First-principles data

DFT (PBE) gives trigonal Mg4As2O9 (P-3, #147) (at p = 2 GPa) a change in volume of -1.342 %.

DFT-LDA gives Co3Au3Sn2 (R3m) (at 6 GPa) a change in volume of -4.135 %.

DFT (PBEsol) predicts that tetragonal SnCdCu2Te4 (I-42m, #121) (at p = 1 GPa) has a change in volume of -1.853 %.

r2SCAN meta-GGA gives tetragonal ordered K0.5Na1.5Ga3 (I4mm, #107) (at p = 4.5 GPa) a change in volume of -10.82 %.

DFT (PBE) predicts that trigonal Si6CGe5 (P3m1, #156) (at p = 6 GPa) has a change in volume of -6.238 %.

DFT (PBE) gives NbTi2Mo3N6 (P3m1) (at 5 GPa) a change in volume of -1.556 %.

DFT (PBEsol) gives tetragonal SnCuCaO4 (I4mm, #107) (at p = 6 GPa) a change in volume of -4.058 %.

DFT (PBEsol) predicts that trigonal SnCSi2O8 (P3m1, #156) (at p = 6 GPa) has a change in volume of -3.910 %.

DFT (PBEsol) gives paraelectric LN (at p = 12 GPa) a change in volume of -6.441 %.

DFT (PBE) predicts that tetragonal TaLi2SbO6 (P4/m, #83) (at p = 12 GPa) has a change in volume of -6.625 %.

DFT (PBEsol) predicts that tetragonal Al2ScBiO6 (I-42m, #121) (at p = 16 GPa) has a change in volume of -6.542 %.

DFT (PBE) gives tetragonal WSnO5 (I4mm, #107) (at p = 1.5 GPa) a change in volume of -1.392 %.

DFT (PBE) predicts that YSc2N3 (P-3m1) (at 12 GPa) has a change in volume of -5.664 %.

DFT (PBE) predicts that rhombohedral Ga2InP3 (R3, #146) (at p = 4.5 GPa) has a change in volume of -5.591 %.

DFT (PBE) predicts that Hf2Ta3C5 (R-3m) (at 3 GPa) has a change in volume of -1.011 %.

DFT (PBEsol) predicts that gamma-TiAl (P4/mmm) (at 9 GPa) has a change in volume of -6.365 %.

r2SCAN meta-GGA predicts that trigonal Mo2WHfN4 (P3m1, #156) (at p = 5 GPa) has a change in volume of -1.427 %.

rev-vdW-DF2 gives rhombohedral GeVCSn (R3m, #160) (at p = 4 GPa) a change in volume of -5.478 %.

DFT (PBEsol) predicts that hexagonal SnC (tin monocarbide) (P63mc, #186) (at p = 4 GPa) has a change in volume of -2.726 %.

DFT-LDA predicts that Y2NF2Br (P-6m2) (at 3 GPa) has a change in volume of -2.942 %.

DFT (PBEsol) gives CuAlTe2 (P3m1) (at 6 GPa) a change in volume of -8.513 %.

r2SCAN meta-GGA gives trigonal AlGa5Sb6 (P3m1, #156) (at p = 3 GPa) a change in volume of -4.811 %.

DFT (PBEsol) predicts that trigonal Mo3O (P-31c, #163) (at p = 3 GPa) has a change in volume of -1.087 %.

DFT (PBEsol) predicts that trigonal AlGa2N3 (P3m1, #156) (at p = 12 GPa) has a change in volume of -5.374 %.

DFT (PBEsol) gives hexagonal CdGeAs4P2 (P-6m2, #187) (at p = 12 GPa) a change in volume of -10.62 %.

r2SCAN meta-GGA gives trigonal ScBP2 (P-3m1, #164) (at p = 5 GPa) a change in volume of -4.143 %.

rev-vdW-DF2 gives trigonal TiSnTe4 (P-3m1, #164) (at p = 4.5 GPa) a change in volume of -9.748 %.

DFT (PBEsol) predicts that alpha-moly disilicide (at p = 6 GPa) has a change in volume of -2.572 %.

DFT (PBEsol) predicts that 2H-copper(I) aluminate (at p = 12 GPa) has a change in volume of -5.930 %.

DFT (PBEsol) gives C11b Ni2Ta (at p = 5 GPa) a change in volume of -2.012 %.

rev-vdW-DF2 gives hexagonal NbPI (P-6m2, #187) (at p = 1.5 GPa) a change in volume of -12.12 %.

DFT (PBEsol) gives tetragonal Nb2LaAgO7 (I-4m2, #119) (at p = 10 GPa) a change in volume of -7.842 %.